DFT results

1. theta-Al2O3 in C2/m, vacancy of Al, charge -2, spin 1/2, on the Al site with 4 O at a mean 1.77 Å, about Cs symmetry, nucleus: Al with 4 O at 1.75 to 1.80 Å, 3.13 Å from the atom with the most spin, mean of 2 alike: DD-PBE0 on HSE06 geometries aluminum-27 nuclear quadrupole coupling eQV_zz/h 5.75 MHz, ∫(ρ↑ − ρ↓) dV over the atom's Voronoi cell -0.001 electrons